Computed values

bare NiAl (110) substrate, P atom (bonded to 3 Cl, and to Ni of the surface) of intact adsorbed PCl3, adsorbate coverage of 1.08 per nm²; RPBE ΔSCF on r2SCAN+rVV10 geometries (remark: not checked against measurements; at best metastable, as a reacted form is lower); P 2p3/2 chemical shift from phosphorus bonded to 3 Cl in the free PCl3 molecule, vacuum-referenced by adding the adsorbate-free surface's work function: -2.99 eV
bare RuAl(110), P atom (bonded to 2 Ru and 2 Al of the surface) of reacted PCl3 (split into P (on Al and Ru) and 3 × Cl (on Al and Ru)), coverage 1.00 per nm²; r2SCAN ΔSCF on r2SCAN+rVV10 geometries (remark: not checked against measurements; other products may be lower); P 2p3/2 chemical shift from phosphorus bonded to 3 Cl in the free PCl3 molecule, vacuum-referenced by adding the adsorbate-free surface's work function: -6.60 eV; initial-state contribution to ΔCEBE(P 2p3/2) w.r.t. P bonded to 3 Cl in an isolated PCl3 molecule, with the work function φ of the adsorbate-free slab added: -2.72 eV; core-hole screening part of ΔEB(P 2p3/2) relative to P coordinated by 3 Cl in PCl3(g), with the adsorbate-free work function Φ added: -3.88 eV
dimerized Si(100) (2×1) with a monolayer of H, one on each dimer atom, P atom (in Cl2P; bonded to 2 Cl, and to Si of the surface) of reacted PCl3 (split into Cl2P (on Si) and Cl (on Si)), adsorbate coverage of 0.85 per nm²; PBEsol ΔSCF on r2SCAN+rVV10 geometries (remark: not checked against measurements; other products may be lower; less sure, as electrons probably drifted into a level that the hole pulls down); P 2p3/2 binding energy shift relative to P bonded to 3 Cl in gas-phase PCl3: -3.60 eV
α-cristobalite SiO2(101) with 4.9 single silanols per nm², P atom (bonded to 5 F, and to O of the surface) of intact adsorbed PF5, coverage 0.61 per nm²; r2SCAN ΔSCF on r2SCAN+rVV10 geometries (remark: not checked against measurements; at best metastable, as a reacted form is lower); P 2p3/2 binding energy shift relative to P bonded to 5 F in gas-phase PF5: -1.89 eV; P 2p3/2 initial-state shift vs. P bound to 5 F in PF5(g): -0.73 eV; final-state contribution to the P 2p3/2 core-level shift relative to P bonded to 5 F in gas-phase PF5: -1.16 eV
hydroxylated (-111) face of monoclinic-phase HfO2 bearing 2.3 terminal and 2.3 bridging OH groups per square nanometer, P atom (bonded to 3 O and C) of intact adsorbed BuPO3H2, adsorbate coverage of 0.76 per nm²; PBEsol ΔSCF on r2SCAN+rVV10 geometries (remark: not checked against measurements; at best metastable, as a reacted form is lower); core-level P 2p3/2 binding-energy shift (relative to P bonded to 3 O and C in gaseous BuPO3H2): -0.79 eV
pristine Mo(110), P atom (bonded to 4 Mo of the surface) of reacted PH3 (split into P (on Mo) and 3 × H (on Mo)), adsorbate coverage of 0.89 per nm²; RPBE ΔSCF on r2SCAN+rVV10 geometries (remark: not checked against measurements; other products may be lower); P 2p3/2 chemical shift from phosphorus bonded to 3 H in the free PH3 molecule, vacuum-referenced by adding the adsorbate-free surface's work function: -4.50 eV
clean α-Al2O3(0001), P atom (bonded to 3 O of the surface) of reacted PCl3 (split into P (on O) and 3 × Cl (on Al)), adsorbate coverage of 0.73 per nm²; r2SCAN ΔSCF on r2SCAN+rVV10 geometries (remark: not checked against measurements; other products may be lower); P 2p3/2 binding energy shift relative to P bonded to 3 Cl in gas-phase PCl3: -1.59 eV; P 2p3/2 initial-state shift vs. P bound to 3 Cl in PCl3(g): -0.70 eV; final-state contribution to the P 2p3/2 core-level shift relative to P bonded to 3 Cl in gas-phase PCl3: -0.89 eV